Computed values

TaWSi [Ima2] by DFT-PBEsol → E<sub>form</sub> -0.39 eV atom⁻¹
Au<sub>5</sub>Ag [Cmmm] by SOGGA (remark: doubtful: it includes the strain energy of another functional's geometry) → E<sub>form</sub> -0.01 eV atom⁻¹
MnNiSTe [R3m] by r2SCAN+rVV10 → E<sub>form</sub> -0.57 eV atom⁻¹
Ag<sub>3</sub>AuAl<sub>4</sub>S<sub>2</sub>Te<sub>6</sub> [P1] by DFT-PBEsol → E<sub>form</sub> -0.37 eV atom⁻¹
Ba<sub>3</sub>Au<sub>3</sub>In<sub>6</sub>Si<sub>2</sub>Ge [Fmm2] by DFT-PBEsol → E<sub>form</sub> -0.52 eV atom⁻¹
Bi<sub>7</sub>SbS<sub>12</sub> [Pm] by PBEsol+D3(BJ) (remark: doubtful: it includes the strain energy of another functional's geometry) → E<sub>form</sub> -0.54 eV atom⁻¹
Cr<sub>4</sub>Fe<sub>8</sub>Al<sub>3</sub>Ga [P-43m] by MACE-MPA-0 (machine-learned potential) → E<sub>form</sub> -0.04 eV atom⁻¹
LaZnNiGe<sub>2</sub> [I-4m2] by vdW-DF2 (remark: doubtful: it includes the strain energy of another functional's geometry) → E<sub>form</sub> -0.40 eV atom⁻¹
ordered Na<sub>0.75</sub>Li<sub>0.25</sub>S [C222] by DFT-PBEsol → E<sub>form</sub> -0.79 eV atom⁻¹
SnPbGe<sub>4</sub>Si<sub>10</sub> [Amm2] by DFT-r2SCAN → E<sub>form</sub> 0.11 eV atom⁻¹
Zr6IrBi2 [P-62m] by DFT-PBEsol → E<sub>form</sub> -0.54 eV atom⁻¹
Al<sub>3</sub>As<sub>2</sub>Sb [Pmn2<sub>1</sub>] by DFT-HSE06 → E<sub>form</sub> -0.49 eV atom⁻¹
La<sub>2</sub>SbO<sub>2</sub> [I4/mmm] by DFT-r2SCAN → E<sub>form</sub> -2.95 eV atom⁻¹
Hf<sub>2</sub>TaIr [P4/mmm] by DFT-HSE06 (remark: doubtful: it includes the strain energy of another functional's geometry) → E<sub>form</sub> -0.51 eV atom⁻¹
Hf<sub>2</sub>Ti<sub>2</sub>Ni<sub>4</sub>SiGe<sub>3</sub> [Cm] by DFT-HSE06 → E<sub>form</sub> -0.81 eV atom⁻¹
carlfriesite (CaTe<sub>3</sub>O<sub>8</sub>) by MACE-MPA-0 (machine-learned potential) → E<sub>form</sub> -1.62 eV atom⁻¹
Sr<sub>6</sub>Cu<sub>5</sub>AgZn<sub>6</sub> [P-6] by DFT-HSE06 (remark: doubtful: it includes the strain energy of another functional's geometry) → E<sub>form</sub> -0.08 eV atom⁻¹
SnGeCSi<sub>5</sub> [P222] by rSCAN (remark: doubtful: it includes the strain energy of another functional's geometry) → E<sub>form</sub> 0.33 eV atom⁻¹
CsCuF<sub>3</sub> [P4/mbm] by r2SCAN+rVV10 → E<sub>form</sub> -2.39 eV atom⁻¹
Hf<sub>3</sub>O [P6<sub>3</sub>22] by DFT-PBEsol → E<sub>form</sub> -1.41 eV atom⁻¹
Rb<sub>2</sub>NaYCl<sub>6</sub> [Fm-3m] by SevenNet-0 (machine-learned potential) → E<sub>form</sub> -2.18 eV atom⁻¹
Sr<sub>2</sub>CdPAs [Cmc2<sub>1</sub>] by PET-MAD-S 1.6+D3(BJ) (machine-learned potential) → E<sub>form</sub> -1.15 eV atom⁻¹
RbLiCl2 [P4/nmm] by PET-OMat-S (machine-learned potential) → E<sub>form</sub> -2.03 eV atom⁻¹
Ti<sub>3</sub>Fe<sub>2</sub>Ga [P4/mmm] by r2SCAN+rVV10 (remark: doubtful: it includes the strain energy of another functional's geometry) → E<sub>form</sub> -0.29 eV atom⁻¹
Sr<sub>2</sub>CuO<sub>2</sub>ClI [I4mm] by SevenNet-l3i5 (machine-learned potential) → E<sub>form</sub> -1.94 eV atom⁻¹
U<sub>2</sub>Ni<sub>3</sub>Al [P6<sub>3</sub>/mmc] by DFT-r2SCAN (remark: doubtful) → E<sub>form</sub> -0.36 eV atom⁻¹
La<sub>2</sub>Y<sub>2</sub>Zn<sub>3</sub>Ga [R3m] by r2SCAN-L (remark: doubtful: it includes the strain energy of another functional's geometry) → E<sub>form</sub> -0.41 eV atom⁻¹
Ir<sub>3</sub>RhAl<sub>4</sub> [I4/mmm] by optB88-vdW (remark: doubtful: it includes the strain energy of another functional's geometry) → E<sub>form</sub> -0.94 eV atom⁻¹
VRh [Cmmm] by PET-OMat-S (machine-learned potential) → E<sub>form</sub> -0.37 eV atom⁻¹
CaMgAg<sub>5</sub> [I-4m2] by DFT (LDA) (remark: doubtful: it includes the strain energy of another functional's geometry) → E<sub>form</sub> -0.21 eV atom⁻¹
Bi5SbSe2Te7 [Cm], sheet, 1 layer by rVV10 → E<sub>form</sub> -0.16 eV atom⁻¹
Ga<sub>2</sub>BiSbO<sub>8</sub> [Cmmm] by DFT-PBEsol → E<sub>form</sub> -1.46 eV atom⁻¹